DFT results

Q: What does PET-OMat-S (machine-learned potential) give for trigonal PtSn2S3Se3 (space group P3m1) (remark: doubtful: it includes the strain energy of another functional's geometry)?
A: The heat of formation is -0.34 eV atom⁻¹.

Task: estimate the rVV10 result for trigonal WTiSe3Te (space group P3m1) (-3% biaxial strain in the (0001) plane) (remark: without LO-TO splitting).
Answer: top zone-centre optical mode 324 cm⁻¹

Q: What does DFT-LDA give for orthorhombic In5GaP4Sb2 (space group C222)?
A: The mean atomic volume is 26.9 Å³/atom.

Q: What does PBEsol+DMFT give for tetragonal Nb3WAl2 (space group P4/mmm)?
A: The maximum long-time d-shell magnetic moment in the paramagnetic phase is 0.210 Bohr magnetons, the maximum instantaneous local moment of a d shell is 1.753 Bohr magnetons and the quasiparticle mass enhancement 1/Z is 1.118.

Q: What does DFT (PBEsol) give for monoclinic AgGaSe2O8 (space group C2/m) (-2% biaxial strain in the (001) plane) (remark: doubtful)?
A: The ⟨ε_∞⟩ is 3.766 and the direction-averaged n(0) is 1.941.

Task: estimate the vdW-DF2 result for cubic MgIn2ZnF6 (space group Fm-3m).
Answer: highest Γ-point phonon frequency of the simulation cell 427.7 cm⁻¹

Task: estimate the r2SCAN+rVV10 result for trigonal ZrPtS2Te2 (space group P3m1).
Answer: mean atomic volume 25.6 Å³/atom

Task: estimate the PET-OMat-S (machine-learned potential) result for Al2CoRh3Ni2 (space group Fmmm) (remark: doubtful: the cell and its end members may not have kept one structure).
Answer: alloy formation enthalpy from the P4/mmm parent compounds AlCo2Ni and AlRh2Ni 21.98 meV/atom

Task: estimate the DFT (PBEsol) result for orthorhombic Al2B3N5 (space group Imm2) (at 9 GPa).
Answer: mean atomic volume 7.3 Å³/atom

Task: estimate the r2SCAN meta-GGA result for triclinic ZnInAlSe3Te (space group P1).
Answer: m_h* (harmonic average over directions) 0.333 m_e

Q: What does PET-OMat-S (machine-learned potential) give for monoclinic Mg3Zn2O5 (space group C2/m)?
A: The Hill shear modulus is 90.00 GPa, the VRH-averaged elastic modulus E is 225.5 GPa, the Poisson's ratio from the Hill-averaged bulk and shear moduli is 0.253, the longitudinal sound velocity v_l (polycrystalline) is 7.549 km s⁻¹, the transverse sound velocity v_t of the polycrystalline aggregate is 4.343 km s⁻¹ and the Debye temperature derived from elastic moduli is 669.4 K.

Task: estimate the PBEsol+D3(BJ) result for BaAl2H2 (space group P-3m1).
Answer: heat of formation -0.40 eV atom⁻¹